CoSb2-type IrN₂, (010) face, 7.3 Å thick by DFT-PBEsol -> surface energy 2.57 J/m2
Cr₈Ru in I4/mmm, (110) face, 12.1 Å thick by DFT-HSE06 (remark: doubtful: it includes the strain energy of another functional's geometry) -> surface energy 4.03 J/m2
In₅Bi in R32, (101̄0) face, 6.6 Å thick by DFT-r2SCAN (remark: doubtful: the cells may differ in a second way, such as a distortion that only some of them made, so their differences needn't come from the stated change) -> surface energy 0.28 J/m2
MnCu₂In in Fm3̄m, (110) face, 8.6 Å thick by DFT (LDA) (remark: doubtful: it includes the strain energy of another functional's geometry) -> surface energy 1.54 J/m2
Ca₃Pd₂Au₇ in C2/m, (100) face, 9.0 Å thick by r2SCAN+SOC (remark: doubtful: it includes the strain energy of another functional's geometry) -> surface energy 0.99 J/m2
Ba₅Ca in P4/mmm, (110) face, 10.3 Å thick by r2SCAN+SOC (remark: doubtful: it includes the strain energy of another functional's geometry) -> surface energy 0.35 J/m2
CaRu2As2 in I4/mmm, (100) surface, 8.3 Å film by WC (remark: doubtful: it includes the strain energy of another functional's geometry) -> surface energy 1.61 J/m2
BaPdIn in P6̄2m, (101̄0) face, 6.7 Å thick by DFT-HSE06 (remark: doubtful: it includes the strain energy of another functional's geometry) -> surface energy 0.56 J/m2
NaInSe₂ in R3̄m, (112̄0) face, 9.9 Å thick by DFT-r2SCAN -> surface energy 0.47 J/m2
CoNi₃ in P4/mmm, (110) face, 6.9 Å thick by MEAM (force field) -> surface energy 1.95 J/m2
BaMgAl₂Si in Imm2, (010) face, 9.2 Å thick by optB88-vdW (remark: doubtful: it includes the strain energy of another functional's geometry) -> surface energy 0.90 J/m2
BaPdAgZn in R3m, (112̄0) face, 11.2 Å thick by DFT-r2SCAN -> surface energy 0.74 J/m2
CrIr in P6̄m2, (112̄0) face, 9.3 Å thick by DFT (LDA) (remark: doubtful: it includes the strain energy of another functional's geometry) -> surface energy 3.47 J/m2
W₂MoVO₈ in Cmm2, (100) face, 10.2 Å thick by DFT-PBEsol (remark: doubtful) -> surface energy 1.34 J/m2
Nb₃C₂ in R3̄c, (0001) face, 7.5 Å thick by DFT-HSE06 (remark: doubtful: it includes the strain energy of another functional's geometry) -> surface energy 3.60 J/m2
BaSrMg2Bi4 in I4mm, (100) surface, 11.6 Å film by PBEsol+D3(BJ) (remark: doubtful: it includes the strain energy of another functional's geometry) -> surface energy 1.03 J/m2